Calculated properties

r²SCAN run on hafnon (HfSiO4), Mn_Hf center, net spin moment: 4 μB for charge -1, 5 μB for charge -2 (remark: such values missed their lab check) finished: full width at half maximum of the emission band at 0 K for electron capture at charge -1 = 0.59 eV, emission bandwidth at 0 K for hole capture by a center of charge -2 = 0.50 eV
HSE06-D3(BJ)//r²SCAN+rVV10 run on (101)-oriented alpha-cristobalite SiO2 with a silanol number of 4.9 OH/nm2 (all single silanols), reaction O-InMe2* + H → O-InMe* + CH4 (ligand's removal by a hydrogen atom; following O-H* + InMe3 → O-InMe2* + CH4; the grafted In is bonded to one O and one OH of the surface), simulation box cross-sectional area: 1.63 nm2 (remark: not checked against measurements; a lower path may exist) finished: ΔE_TS (vs. separated reactants) = -0.15 eV, reverse energy barrier from the product state before desorption = 1.81 eV, overall barrier height including desorption, max(E_j − E_i) over all states i and later states j = 0.18 eV
r²SCAN with HSE06 band edges run on HfZrO4 [P21], interstitial F, an ordered alloy (remark: a lower state may be missing; the guest may have taken a host atom's site; the carriers may be the host's own; a charge may not be stable; a further charge may be stable) finished: maximum stable charge state, q_max = 2 e
LAK on r²SCAN geometries run on amorphous mixed oxide of indium, gallium and zinc in the atomic proportions 1:3:6, O atom (bonded to 3 Zn; 2.80 Å from the defect) at an O vacancy holding one H (charge -1; as H on metal; the missing O was bonded to 1 Ga and 3 Zn; nearest metals Zn at 1.5 Å, Ga at 1.7 Å, Zn at 2.0 Å, Zn at 2.3 Å and Ga at 3.4 Å) (remark: such values missed their lab check; a learned potential made the glass; metals trap two of the electrons, and in HSE06 such forms are almost never as stable as charge +1) finished: ¹⁷O QCC (C_Q) = 4.16 MHz
optB88-vdW//rev-vdW-DF2 run on reaction HfCp(NH)Cl2* → HfCpCl2* + NH* on Hf/N-terminated HfN(100) (remark: this method puts whole depositions too far uphill) finished: reaction energy E_rxn, non-interacting separate adsorbates = 1.33 eV
harmonic transition-state theory on rev-vdW-DF2 run on the reaction Ir(EtCp)(CO)2* + H* → Ir(CO)2* + EtCpH* on Ir(111), EtCpH: 1-ethylcyclopentadiene (remark: this method missed its lab check on barriers; an adsorbate's ring lies on the surface, and has nearly left its metal; the saddle is only one stage's, and another may be higher; DFT didn't follow the whole path) finished: log10 of the forward rate constant in site⁻¹ s⁻¹ at 200 °C and unit coverages = -3.7, log10 of the forward rate constant in site⁻¹ s⁻¹ at 300 °C and unit coverages = -0.9, log10 of the forward rate constant in site⁻¹ s⁻¹ at 400 °C and unit coverages = 1.0
HSE06 run on GaN, F_N–Al_Ga complex, charge +1, spin 1/2, about Cs symmetry, nucleus: Ga with 3 N at 1.89 to 1.91 Å, 3.4 Å from the atom with the most spin, mean of 2 alike (remark: this charge is never the stable one) finished: ⁶⁹Ga quadrupole coupling constant = 80.6 MHz, quadrupole asymmetry parameter = 0.05, site spin magnetisation (Voronoi-cell integration) = 0.059 electrons, site-projected net spin of s character (PAW sphere) = 0.006 electrons, p-projected spin magnetization within the atom's PAW sphere = 0.020 electrons, d-projected spin magnetization within the atom's PAW sphere = 0.003 electrons
r²SCAN run on 4H-SiC, carbon vacancy next to vanadium on the silicon site, hexagonal-site C plus hexagonal-site Si, spin moment 1 μB at q = 0, 0 μB at q = -1 (remark: the spin is unsure; such energies were too low in their lab check) finished: classical (Franck-Condon) emission energy for radiative electron capture at charge 0 = 0.83 eV, vertical photoionisation energy for electron release from charge state -1 = 1.80 eV, vertical emission energy for recombination of a valence band hole with the defect in charge state -1 = 0.81 eV, vertical valence-band-to-defect transition energy, initial charge 0 = 1.78 eV
r²SCAN + T-matrix and Boltzmann transport run on zinc-blende GaAs [F-43m], interstitial B, charge -1, no free-carrier scattering, 1e20 defects/cm³ (remark: this method missed its lab check on dopants that give free carriers; the defect's scattering is probably a little low) finished: phonon thermal conductivity k_ph at 300 K for a Casimir length of 20 nm = 4.42 W m-1 K-1, phonon thermal conductivity k_ph at 300 K for a Casimir length of 100 nm = 7.06 W m-1 K-1, phonon thermal conductivity k_ph at 300 K for a Casimir length of 1000 nm = 10.3 W m-1 K-1
r²SCAN+rVV10 run on uncovered Pt(111) surface, reaction AlMe3 → AlMe2* + Me* (dissociative adsorption), slab model with a 1.07 nm² lateral cell (remark: this method missed its lab check on barriers; a higher saddle may lie on the way; its electronic state is in doubt; other bonds change too; the saddle covers only a later part of the step) finished: E_a (relative to the path's starting point) = 0.05 eV, energy of the transition state above the separated reactants = -3.01 eV
harmonic transition-state theory on r²SCAN+rVV10//rev-vdW-DF2 run on the reaction Ru(C6H6)(tmm)* → Ru(tmm)* + C6H6* on Ru(0001) precovered with 7.5 NH per nm², 1.59 nm² cell, tmm: trimethylenemethane (remark: the same calculation in rev-vdW-DF2 missed its lab check on clean surfaces' barriers; the layer has a lower arrangement that the search missed; the path may rise further; only an estimate, as no saddle converged; may be too fast, as any rise to the separated fragments isn't counted) finished: log10(k_f/s⁻¹) at 200 °C = 1.6, log10(k_f/s⁻¹) at 300 °C = 3.5, log10(k_f/s⁻¹) at 400 °C = 4.9
DD-PBE0 on HSE06 geometries run on alpha-Al2O3, Si_Al–N_O complex, charge +1, spin 1/2, about C1 symmetry, nucleus: Si with 5 O at 1.77 to 1.91 Å and 1 N at 1.80 Å, part of the defect, 1.8 Å from the atom with the most spin finished: site spin magnetisation (Voronoi-cell integration) = -0.003 electrons
r²SCAN+rVV10 run on single Mo adatom on Al(111) with 0.25 ML In substituted into the top layer (remark: not checked against measurements; the adatom is metastable, as it's lower once it enters or rearranges the surface; functionals disagree on its spin; the added element's arrangement is assumed) finished: minimum activation energy for surface diffusion by hopping = 0.726 eV, surface exchange barrier = 0.732 eV
r²SCAN on r²SCAN+rVV10 geometries run on bare Cu2O(111) surface, C atom (in C11H19O2; bonded to O and 2 C; one of 2 alike) of reacted 2,2,6,6-tetramethyl-3,5-heptanedione (enol) (split into C11H19O2 (on Cu) and H (on O)), surface coverage 0.81 nm⁻² (remark: another termination may be more stable; the surface is metastable, as it has a lower form; includes a rearrangement of the slab; other products may be lower) finished: atoms-in-molecules (AIM) charge on C in the ground state = 0.75 e, spread of the C 1s initial-state shifts across like atoms (highest minus lowest) = 0.08 eV
r²SCAN+rVV10 + harmonic transition-state theory on rescaled r²SCAN geometries and vibrations run on orthorhombic RhSi [#62], interstitial iodine (I_i) diffusion, I on the Si site with that atom kicked out in the ground state, along the fastest diffusion direction, [010], HI and H2 at 1 bar each, assuming a dilute solution and no compound formation (remark: not checked against measurements; the lowest interstitial has a host atom off its site, which may take a high barrier to reach; the small cell strains the interstitial, raising its energy; the small cell strains the saddle, raising its energy; one saddle of the network is mostly a move of host atoms, with an assumed prefactor; a lower path may have been missed) finished: log10 permeability in atoms/(m·s) at 100 °C = -103.4, log10 permeability in atoms/(m·s) at 400 °C = -50.0, log10 permeability in atoms/(m·s) at 800 °C = -25.2
PBEsol run on GaSb, Mn_Ga center, defect charge -1, spin magnetic moment 5 μ_B (remark: the host's gap nearly or wholly closes in this functional) finished: direction-independent on-site spring constant k of manganese = 7.3 eV/Å²